DFT results

Crystal; Case; Theory; Remark; Result
addition channel of the gas-phase VOCl3 + Si2H6 reaction leading to V(SiH3O)(SiH3)Cl3; -; ωB97M-V//ωB97X-D3(BJ); "not checked against measurements; a species has a lower, rearranged form"; "molar reaction enthalpy Δ_rH at T = 298 K -47.0 kJ/mol; reaction free energy ΔG at 100 °C and 1 bar 5.5 kJ/mol; reaction free energy ΔG at 200 °C and 1 bar 20.8 kJ/mol; reaction free energy ΔG at 300 °C and 1 bar 36.1 kJ/mol; reaction free energy ΔG at 400 °C and 1 bar 51.5 kJ/mol"
the gas-phase oxidative addition Rh(C2H4)2(acac) + HI → RhH(C2H4)2(acac)I; acac: acetylacetonate; r²SCAN-D4//ωB97X-D3(BJ); "the same calculation in ωB97M-V missed its lab check on transition metals' reaction enthalpies; a species has a lower, rearranged form"; molar reaction enthalpy Δ_rH at T = 298 K -29.9 kJ/mol
vapor-phase ligand metathesis of ReCl5 with AlI3 giving ReCl4I and AlClI2; -; ωB97M-V//ωB97X-D3(BJ); "not checked against measurements; strong spin-orbit coupling is left out"; "molar reaction enthalpy Δ_rH at T = 298 K -23.3 kJ/mol; reaction free energy ΔG at 100 °C and 1 bar -30.4 kJ/mol; reaction free energy ΔG at 200 °C and 1 bar -32.3 kJ/mol; reaction free energy ΔG at 300 °C and 1 bar -34.2 kJ/mol; reaction free energy ΔG at 400 °C and 1 bar -36.1 kJ/mol"
gas-phase protolysis Rh(EtCp)(chd) + PH3 → Rh(PH2)(chd) + EtCpH; EtCpH: 1-ethylcyclopentadiene, chd: 1,3-cyclohexadiene; ωB97M-V//ωB97X-D3(BJ); this method missed its lab check on transition metals' reaction enthalpies; "molar reaction enthalpy Δ_rH at T = 298 K 179.2 kJ/mol; reaction free energy ΔG at 100 °C and 1 bar 158.8 kJ/mol; reaction free energy ΔG at 200 °C and 1 bar 153.0 kJ/mol; reaction free energy ΔG at 300 °C and 1 bar 147.2 kJ/mol; reaction free energy ΔG at 400 °C and 1 bar 141.3 kJ/mol"